1. Al2NP (P3m1, no. 156): MACE-MPA-0+D3(BJ) (machine-learned potential) lowest zone-centre optic mode frequency (negative when imaginary) 58.24 cm-1
2. ordered Sc0.125In0.875N (C2/m, no. 12): PET-OMat-S (machine-learned potential) lowest zone-centre optic mode frequency (negative when imaginary) 81.62 cm-1
3. Al4NP2As (R3m, no. 160): PET-MAD-S 1.6 (machine-learned potential) lowest zone-centre optic mode frequency (negative when imaginary) 74.97 cm-1
4. Zr5HfN6 (Pmmm): PET-OMat-S (machine-learned potential) lowest zone-centre optic mode frequency (negative when imaginary) 101.1 cm-1
5. In4Al2P3N3 (Cm, no. 8): PET-OMat-S (machine-learned potential) lowest zone-centre optic mode frequency (negative when imaginary) 60.41 cm-1
6. Ag2Cd (I4/mmm, no. 139), biaxial ε∥ = -1.5%, (001) plane: PET-OMAD-S (machine-learned potential) lowest zone-centre optic mode frequency (negative when imaginary) 125.1 cm-1
7. Fe3Au3O8 (R32, no. 155): PET-OMat-S (machine-learned potential) lowest zone-centre optic mode frequency (negative when imaginary) -107.4 cm-1
8. FePtNi6 (Pmm2, no. 25): EAM (force field) lowest zone-centre optic mode frequency (negative when imaginary) 95.62 cm-1